Computed values

disordered RuO2 layer on Ru(0001), with 3.8 OH per nm² (a model of ruthenium's native oxide) versus amorphous SiO2 with 4.1 OH per nm², initial uptake of HfCl4 with no inhibitor, precursor at 10 Pa; transition-state theory on optB88-vdW//r²SCAN+rVV10 (no better than guessing on published processes) (remark: r2SCAN+rVV10 missed its lab check on sticking probabilities; first steps on ideal surfaces, not a film's selectivity; one patch of a glass that a learned potential made; the slab has a lower form; this approach missed its lab check on selectivity; uptake on oxidised Ru may be too high); decimal log of the ratio of uptake rates on oxidized Ru and on SiO₂ at 150 °C: 0.0; decimal log of the ratio of uptake rates on oxidized Ru and on SiO₂ at 250 °C: 0.0; decimal log of the ratio of uptake rates on oxidized Ru and on SiO₂ at 350 °C: 0.0